PBEsol on HSE06 geometries run on 4H-silicon carbide, complex of a vanadium atom occupying a Si lattice site and a Si-on-C antisite, 4H polytype, charge -1, spin 1, on the quasi-cubic site of C and the quasi-cubic site of Si, about C3v symmetry, nucleus: Si with 4 C at 1.84 to 1.89 Å, 3.18 Å from the atom with the most spin, mean of 6 alike (remark: the isotropic part lacks core polarization) finished: isotropic part of the ²⁹Si hyperfine tensor = -9.43 MHz, b(²⁹Si) (A∥ = a + 2b) = -0.59 MHz
r²SCAN on HSE06 geometries run on hafnon (hafnium silicate), vacancy–F complex (v_O–F_O), charge -2, spin 1/2, about Cs symmetry, nucleus: Si with 2 O at 1.75 Å and 1 Hf at 2.51 Å, 2.51 Å from the atom with the most spin (remark: the isotropic part lacks core polarization) finished: isotropic part of the ²⁹Si hyperfine tensor = 75.6 MHz, b(²⁹Si) (A∥ = a + 2b) = -19.0 MHz